DFT results

Crystal, Space group, Method, Result
PbSiH2F8, "C2/m, no. 12", r2SCAN+rVV10, field gradient Vzz (Pb) -29.2 ×10²¹ V/m²; field gradient's asymmetry (Pb) 0.63; field gradient Vzz (Si) -0.63 ×10²¹ V/m²; field gradient's asymmetry (Si) 0.15; field gradient Vzz (H) 1.81 ×10²¹ V/m²; field gradient's asymmetry (H) 0.02
RbCdFe2Cl8, C2/m, r2SCAN+U+rVV10, field gradient Vzz (Fe) -8.26 ×10²¹ V/m²; field gradient's asymmetry (Fe) 0.01
Ni4RhCu3, "P2/c, no. 13", DFT (r2SCAN), field gradient Vzz (Rh) 1.16 ×10²¹ V/m²; field gradient's asymmetry (Rh) 0.64
Sc4AgGaAl2, "R-3m, no. 166", DFT (r2SCAN), field gradient Vzz (Ag) 0.31 ×10²¹ V/m²; field gradient's asymmetry (Ag) 0.00; field gradient Vzz (Ga) -0.55 ×10²¹ V/m²; field gradient's asymmetry (Ga) 0.00; quadrupole coupling size (Ga) 2.27 MHz; highest NQR line (Ga) 1.14 MHz
SrCo(PO4)2, "R-3, no. 148", r2SCAN+U, field gradient Vzz (Sr) 7.27 ×10²¹ V/m²; field gradient's asymmetry (Sr) 0.00; quadrupole coupling size (Sr) 53.6 MHz; highest NQR line (Sr) 8.93 MHz; field gradient Vzz (Co) 12.6 ×10²¹ V/m²; field gradient's asymmetry (Co) 0.00
BaSr5Zn6, "Cmmm, no. 65", DFT (r2SCAN), field gradient Vzz (Ba) 0.82 ×10²¹ V/m²; field gradient's asymmetry (Ba) 0.76; quadrupole coupling size (Ba) 4.66 MHz; highest NQR line (Ba) 2.55 MHz
YScO2(O2), "Cm, no. 8", DFT (r2SCAN), field gradient Vzz (Y) -1.35 ×10²¹ V/m²; field gradient's asymmetry (Y) 0.03; field gradient Vzz (Sc) -1.13 ×10²¹ V/m²; field gradient's asymmetry (Sc) 0.22; quadrupole coupling size (Sc) 6.00 MHz; highest NQR line (Sc) 1.28 MHz
BaLaNpO6, "P-31c, no. 163", DFT (r2SCAN), field gradient Vzz (Ba) 5.04 ×10²¹ V/m²; field gradient's asymmetry (Ba) 0.00; quadrupole coupling size (Ba) 28.7 MHz; highest NQR line (Ba) 14.4 MHz; field gradient Vzz (La) 19.0 ×10²¹ V/m²; field gradient's asymmetry (La) 0.00